Calculated properties

Q: What does DD-PBE0 on HSE06 geometries give for N replacing O neighboring a H interstitial (N_O–H_i) in cubic yttrium oxide (charge +1, spin 1/2, about C1 symmetry, nucleus: N with 1 H at 1.04 Å and 4 Y at 2.40 to 2.60 Å, part of the defect and with the most spin) (remark: this charge is never the stable one; the sign means little, as η is near 1)?
A: The ¹⁴N nuclear quadrupole coupling constant is 4.99 MHz.

Q: What does ωB97X-D3(BJ) give for the encounter complex in the gas-phase protolytic reaction of MoO2(NH2)Br with NH3 yielding MoO2(NH2)2 and HBr (singlet spin state)?
A: The Mo-Br bond length (bond that breaks during the reaction) is 2.51 angstrom, the Mo-Br Mayer bond order (bond broken by the reaction) is 0.89, the H-N bond length (bond that breaks during the reaction) is 1.01 angstrom, the H-N Mayer bond order (bond broken by the reaction) is 0.97, the Mo–N separation for the bond created by the reaction is 2.34 angstrom and the MBO(Mo–N) for the bond formed during the reaction is 0.38.

Task: estimate the r2SCAN molecular dynamics result for the recoil ejection of In from the surface of (110) face of In0.5Ga0.5As with no adsorbed species (In held by 3 In-As bonds to the surface, 0.71 Å below the outermost atom, knocked at 50° to the outward normal with a random open azimuth, 9.646 eV recoil, single trajectory, 1.46 nm² slab cell, 0 K) (remark: may be off, as the trajectory didn't conserve energy well).
Answer: change in potential energy ΔU at t = 164.8 fs 3.15 eV, change in potential energy ΔU at t = 193.19 fs 3.70 eV, change in potential energy ΔU at t = 228.95 fs 4.30 eV and change in potential energy ΔU at t = 269.92 fs 4.48 eV

Q: What does optB88-vdW//rev-vdW-DF2 give for the dissociation of adsorbed Zn(C2H5) into adsorbed Zn and C2H5 on the Pt(111) surface (remark: the same calculation in rev-vdW-DF2 missed its lab check; no saddle, as the path falls straight to the products)?
A: The energy barrier of the proposed pathway from the adsorbed reactant is 0.17 eV.

Q: What does harmonic transition-state theory on r2SCAN+rVV10//rev-vdW-DF2 give for the reaction CH2CH* → CH2C* + H* on Ir(100) (remark: the same calculation in rev-vdW-DF2 missed its lab check on barriers)?
A: The log10 k_fwd (s⁻¹) at 200 °C is 5.7, the log10 k_fwd (s⁻¹) at 300 °C is 7.1, the log10 k_fwd (s⁻¹) at 400 °C is 8.1 and the log10 kb (s⁻¹ per site, unit coverages) at 300 °C is 3.9.

Q: What does G₀W₀@r2SCAN + r2SCAN relaxation energies give for interstitial Si in InAl3As4 (P-43m) (an ordered alloy) (remark: a lower state may be missing; the guest may have taken a host atom's site; an unsure finite-size correction; not converged with the cell's size; not checked against measurements)?
A: The transition level (+4/+2) above Ev is 0.28 eV.

Q: What does r2SCAN+rVV10 on rescaled rev-vdW-DF2 geometries give for outward diffusion of B at the TiN(100) surface (B_sub → B_ads at 1.4 atoms nm⁻², minimum-energy sites, subsurface site taken within the first 2.15 Å) (remark: not checked against measurements; magnetic, but relaxed without spin; the highest saddle may be that of a move along the surface; the saddle leads to a state with a displaced host atom)?
A: The energy barrier for the entire pathway, neglecting zero-point vibrational energy is 0.35 eV.

Q: What does harmonic transition-state theory on RPBE//rev-vdW-DF2 give for the reaction MoHCp(CO)3* → MoCp(CO)3* + H* on Mo(110) precovered with 1.7 (Cp) per nm² (slab cell with a surface area of 1.75 nm²) (remark: may be too fast, as any rise to the separated fragments isn't counted)?
A: The base-10 logarithm of the reaction probability per incident gas molecule at 300 °C, if not blocked by the layer is 0.0.

Q: What does ωB97M-V/SMD//B3LYP-D4 give for the aqueous cleavage of the Si-N bond of Si(NH2)3-NH2 (a cluster model of silicon nitride) by NH3 (3 further explicit waters, etchant at 1 mol/L, associative path) (remark: this method missed its lab check; ωB97M-V's Si-N barriers are far below those from measured etch rates)?
A: The gas-phase electronic term ΔE‡_gas of the Gibbs energy of activation at 25 °C is 91.9 kJ mol⁻¹, the implicit solvation contribution to the free energy barrier at 25 °C is -94.3 kJ mol⁻¹, the ZPE contribution to ΔG‡ at 25 °C is 14.0 kJ mol⁻¹, the thermal enthalpy contribution to ΔG‡ at 25 °C is -8.5 kJ mol⁻¹ and the entropic contribution (−TΔS‡) to the Gibbs free energy of activation at 25 °C is 68.7 kJ mol⁻¹.

Q: What does r2SCAN+rVV10 give for the reaction O-Ta(NMe2)3(OH)* + H2O → O-Ta(NMe2)2(OH)2* + HNMe2 (co-reactant's ligand exchange; following O-H* + Ta(NMe2)5 → O-Ta(NMe2)4* + HNMe2 and then O-Ta(NMe2)4* + H2O → O-Ta(NMe2)3(OH)* + HNMe2; the grafted Ta is bonded to one O of the surface) on α-cristobalite SiO2(101) surface with 4.9 single silanol groups/nm² (A_cell = 1.63 nm²) (remark: so low a frequency is only rough)?
A: The lower bound on the imaginary barrier frequency ω‡ is 75 cm⁻¹.

Task: estimate the PBEsol on r2SCAN+rVV10 geometries result for a wurtzite Al0.67Sc0.33N(0001) thin-film capacitor with its top and bottom Pd(001) electrodes shorted together (single-domain film of 8 cation layers, minority cations ordered in zigzag chains, sharp interfaces, fcc Pd electrodes strained to the film lattice) (remark: not checked against measurements; the electrode is strained by up to 6.7%; an electrode reconstructed).
Answer: Ez in the film (+z along the out-of-plane polarization) -2.9 MV/cm

Q: What does r2SCAN ΔSCF give for a Ga atom (with a share of the trapped electrons; neighbours O at 1.84, 1.92 and 2.01 Å; nearest metal In at 2.61 Å; 2.63 Å from the defect) at interstitial H (charge -1; as a hydroxyl; nearest metals Ga at 2.5 Å, Ga at 2.6 Å, In at 2.8 Å, Ga at 2.8 Å and Ga at 3.6 Å) in amorphous In-Ga-Zn oxide (In:Ga:Zn = 1:4:1) (remark: not checked against measurements; a learned potential made the glass; metals trap two of the electrons, and in HSE06 such forms are almost never as stable as charge +1; without the cell's charged background, about 0.2 eV higher per unit of positive charge)?
A: The EB(Ga 2p) − ⟨EB(Ga 2p, defect-free film)⟩ is -0.67 eV.

Task: estimate the r²SCAN result for an atom of manganese replacing ruthenium at the coincidence interface joining the (110) face of RuAl to the (0001) face of titanium (most stable site, solute coverage 1 per 1.26 nm², surface-cell ratio 10:18, rotation angle 5.3°, Ti strain -2.2% and -4.2%) (remark: an idealized interface, with no sites tried inside the Ti).
Answer: r_min(Mn–Al) measured from the solute 2.66 angstrom, r_min(Mn–Ru) measured from the solute 2.86 angstrom, net atomic charge of the Mn solute (Bader) 0.10 e, Hirshfeld-projected local moment on the Mn impurity atom 3.37 Bohr magnetons and Voronoi volume VV of solute Mn 14.0 Å^3

Task: estimate the LAK on r2SCAN geometries result for C-doped GaAlAs2 (P-4m2, 3.12% of As sites substituted, 6.8×10²⁰ cm⁻³) (ordered alloy, neutral dopants in a periodic supercell, undoped r2SCAN lattice parameters, without SOC) (remark: not checked against measurements).
Answer: Fermi energy below the valence band edge for jellium doping of the pure host to the same hole density 0.185 eV

Q: What does RPBE on r2SCAN geometries give for W diffusing by the vacancy mechanism in rhodium silicide (RhSi) (No. 62) (replacing rhodium, paired with a rhodium vacancy, b the shortest and c the longest axis) (remark: not checked against measurements)?
A: The vacancy–solute binding energy, positive for attraction is 0.23 eV.

Task: estimate the r²SCAN result for Sn replacing In neighboring a H interstitial (Sn_In–H_i) in zinc-blende indium phosphide (minimum-energy configuration at every charge state) (remark: the pair may not be bound).
Answer: relaxation volume (charge state +2, electron reservoir at the VBM) 17.3 Å^3, defect relaxation volume in charge state +2 at EF = E_CBM 44.7 Å^3, biaxial strain coefficient of the defect formation energy ((001) plane, tensile positive), lowest value over all orientations, charge state +2, Fermi energy at the valence-band edge -80 meV/%, upper bound over defect orientations of the formation energy change per unit tensile biaxial strain in the (001) plane, charge +2, Fermi level at VBM -61 meV/%, dE_f/dε for uniaxial stress ∥ [110] (ε > 0 in tension, q = +2, EF = E_VBM, min. over orientations) -54 meV/% and maximum strain derivative of the defect formation energy over orientations, uniaxial tension along [110], charge state +2, Fermi level at the VBM -23 meV/%

Task: estimate the GGA-PBEsol result for PbTiO3 perovskite ((111)-oriented film under -2% biaxial strain, space group P1, pseudocubic axes with a ≤ b ≤ c) (remark: not checked against measurements; functionals give different space groups).
Answer: unit cell parameter a 3.895 angstrom, b 3.953 angstrom, unit-cell dimension c 3.971 angstrom, V per formula unit 61.11 Å^3, mean metal–anion–metal bridging angle between octahedra 168.0 deg and maximum deviation from 90° of the angles between lattice vectors 1.5 deg

Q: What does HSE give for a Zn interstitial (Zn_i) in quartz-type germanium dioxide (using elemental reference phases for the atomic chemical potentials) (remark: a lower state may be missing; not checked against measurements)?
A: The formation energy for EF in the middle of the band gap is -0.74 eV.

Task: estimate the r²SCAN result for a Zn atom (bonded to 4 O; 3.78 Å from the defect) at interstitial H (charge -1; as a hydroxyl; nearest metals Zn at 2.4 Å, Zn at 2.4 Å, In at 2.6 Å, Zn at 2.7 Å and In at 2.9 Å) in a-In-Zn-O (cation ratio In:Zn = 1:5) (remark: such values missed their lab check; a learned potential made the glass; it may ionize in a larger cell; metals trap two of the electrons, and in HSE06 such forms are almost never as stable as charge +1).
Answer: ⁶⁷Zn NMR quadrupolar coupling parameter C_Q 12.3 MHz and asymmetry parameter η of the electric field gradient tensor 0.83

Task: estimate the r2SCAN ΔSCF on HSE06 geometries result for a Si atom (bonded to 4 O at 1.61 to 1.62 Å; bonded to the added O; 4.7 Å into the amorphous SiO2 from the interface) at interstitial O (charge -1; spin moment 1 μB; 4.1 Å into the amorphous SiO2 from the interface) in a stack of SiO2 on (001) silicon under 1.5% in-plane biaxial compression (remark: atoms' shifts narrowly missed their lab check; one small model of the interface; the mean of any spin-split line; includes a wider rearrangement of the stack; atoms move off their sites; a lower structure may be missing; the frozen core made Si's shifts 12% too large in test molecules; not converged with the cell's size).
Answer: Si 2p binding energy shift with respect to the same atom without the defect -0.41 eV

Q: What does r²SCAN give for Ru replacing Ni at the Σ7 (321) symmetric tilt boundary about [-111] in CsCl-type NiAl (segregation site: most compressed Ni, boundary area per solute atom = 0.92 nm²) (remark: not checked against measurements)?
A: The ΔE_seg from a substitutional site in bulk NiAl (negative = attractive) is 0.45 eV.

Q: What does HISS give for an O vacancy near the interface of SiO2 on Si3N4 (model 2) (5.4 Å into the amorphous SiO2 from interface 1, at a site bonded to 2 Si) (remark: one site in one model; its rebonding leaves an atom further out short of a bond; the same calculation in HSE06 missed its lab check)?
A: The defect level (+2/0) above EV of a-Si3N4 is 0.80 eV.

Task: estimate the HSE result for a substitutional Al dopant neighboring a substitutional Se dopant (Al_Si–Se_Si) in diamond cubic silicon (No. 227) (spin magnetic moments of 0 and 1 μB in charge states +1 and 0, respectively) (remark: such energies were too low in their lab check).
Answer: vertical luminescence energy for conduction-band electron capture, initial defect charge +1 0.17 eV, optical ionization energy (vertical) for electron detrapping from charge 0 0.26 eV, classical (Franck-Condon) emission energy for radiative hole capture at charge 0 0.88 eV and vertical excitation energy from the VBM to the defect level, initial charge state +1 0.97 eV

Task: estimate the RPBE on r2SCAN+rVV10 geometries result for the TiN/Al0.67Sc0.33N/TiN stack in short circuit ((0001)-oriented wurtzite film, Ti-terminated (111) electrodes) (8 cation planes thick, ordered alloy with zigzag chains of the rarer cation, rock-salt TiN strained to fit the film, abrupt single-domain model, with 1 N removed and 1 O added for each outermost cation at its top interface, polarized toward the top interface) (remark: the same calculation in HSE06 missed its lab check; the electrode is strained by up to 5.6%; a band edge is near the Fermi level in r2SCAN+rVV10, so carriers may spill into the film).
Answer: electron Schottky barrier height with polarization pointing away from the interface 0.39 eV, n-type SBH (polarization into the interface) 0.02 eV, depth of the valence-band maximum below the electrode Fermi level (P away from the interface) 2.38 eV and hole Schottky barrier height with polarization pointing toward the interface 2.75 eV